formula  symmetry  case  theory  mean nearest-neighbor separation [Å]  thickness between the outermost atoms [Å]  lattice constant a [Å]
SnBiSbTe4  R3m, No. 160  2D sheet, 1-layer-thick film  rev-vdW-DF2  3.052  11.45  4.355